Calculated properties

rhombohedral Ga7P3As4 (R3m) | GAM | theoretical smallest direct gap: 1.152 eV
orthorhombic Sc3Co2PdAg3Zn3 (Imm2) | HSE06 | theoretical band gap: 0.00 eV
tetragonal LiLa2CuO2Te2 (P-4m2) | rMS-RPBEl | theoretical smallest direct gap: 1.862 eV
Ga4NPAs2 (P-42m) | HSE12s (remark: without LO-TO splitting) | top optical phonon: 474 cm-1